| crystal | symmetry | functional | nearest-neighbour bond length d(Cu–Al) [Å] | nearest-neighbour bond length d(La–Cu) [Å] |
|---|---|---|---|---|
| La2Cu2Al | Immm, #71 | r2SCAN | 2.59 | 3.14 |